## silicon dangling bond with three carbon back bonds near the interface between SiO$_{2}$ and the polar surfaces of 4H-SiC, 0.8 Å into the 4H-SiC from interface 1, the Si face, (0001), of 4H-SiC against SiO2, total charge 0, reaction: Si• + HF → Si-F + H
r²SCAN+rVV10 + transition-state theory with a kT/h prefactor results
remark: one path at one site in one model; the released atom ends up bonded, not free; more than one step, with one saddle converged; not checked against measurements
log10(k$_{f}$/s⁻¹) with zero-point energy correction at 125 °C: 1.1
log10(k$_{f}$/s⁻¹) with zero-point energy correction at 400 °C: 6.2
log10 k_−1 (k_−1 in s⁻¹, reverse step, ZPE-corrected) at 125 °C: -22.2
log10 k_−1 (k_−1 in s⁻¹, reverse step, ZPE-corrected) at 400 °C: -7.6